Simulation summary

Formula	Symmetry	Case	Method	Remark	Result
Sn2GeSi3N8	Pm	-	PET-OMAD-S (machine-learned potential)	-	enthalpy of formation -0.50 eV per atom
Ga2AlAsSb2(100) surface	Imm2	8.6-Å-thick slab	HSE06@PBE	-	computed minimum direct band gap 1.077 eV
KTlBr2(11-20) surface	P-3m1	4.5-Å-thick slab	DFT-PBEsol	-	specific surface energy 0.16 J m-2
HfGeSi4N8	Pm	-	DFT-PBE	doubtful: the cell and its end members may not have kept one structure	mixing enthalpy with respect to Pm GeSi2N4 and Pm HfSi2N4 20.62 meV atom⁻¹
NaBeAs	P63/mmc	Fe substituting for Be, 1 in 8	MACE-MPA-0 (machine-learned potential)	-	energy of substitution 1.65 eV
PbSi2C3	P63mc	neutral Si_Pb, 36-atom host supercell, chemical potentials taken from the elemental phases	TPSS	doubtful: it includes the strain energy of another functional's geometry	formation enthalpy -5.17 eV
SO6I2	C2/c	-	PBE+D3(BJ)	doubtful	enthalpy of formation -0.86 eV per atom
rutile TiO2	P42/mnm	N_O, 1 of 16 replaced	DFT-PBEsol	-	total magnetic moment per cell 1 Bohr magnetons
TiNbSi4	F222	(110) surface, 8.3 Å film	SevenNet-l3i5 (machine-learned potential)	-	specific surface energy 2.33 J m-2
GeSi2N4	Pm	-	PET-OMat-S+D3(BJ) (machine-learned potential)	-	atomic volume 11.1 Å³/atom
ScInAlBP4	Cm	-	DFT-PBE	doubtful: it includes the strain energy of another functional's geometry	mixing enthalpy with respect to Cm In2AlBP4 and Cm Sc2AlBP4 1.378 meV atom⁻¹
MgZnSnO4	Pmc21	-	DFT-PBE	doubtful: the cell and its end members may not have kept one structure	mixing enthalpy with respect to Pbam Mg2SnO4 and Pbam Zn2SnO4 3.867 meV atom⁻¹